First-principles data

- AuSi (space group P6₃/mmc): HSE06 hybrid DFT elastic Debye temperature θ_D 176.8 K
- Na₂US₃ (space group C2/m): PBEsol+U magnetic moment per atom 0.33 μB per atom
- Au₂Cu₂SnBi (space group Fmm2): r2SCAN meta-GGA length of lattice vector a 5.989 angstrom, unit-cell edge length b 6.017 angstrom, cell parameter along the c axis 12.78 angstrom, density 12.24 g/cm3, mean distance to the closest neighbouring atom 2.699 angstrom
- Sc₄SiGe₃ (space group Cm), ordered Cm structure: PET-OMAD-S (machine-learned potential) V/N 18.3 Å³/atom
- MgTaCoAu (space group P4mm): DFT-LDA (remark: doubtful: it includes the strain energy of another functional's geometry) E_form -0.21 eV atom⁻¹
- Pt₇In (space group Fm3̄m): r2SCAN meta-GGA V/N 15.7 Å³/atom
- CrMo₃C₂N₂ (space group P3m1): r2SCAN meta-GGA E_form -0.29 eV atom⁻¹
- CsGeTaS₅ (space group P1̄), at p = 2 GPa: HSE06 hybrid DFT calculated smallest direct gap 1.580 eV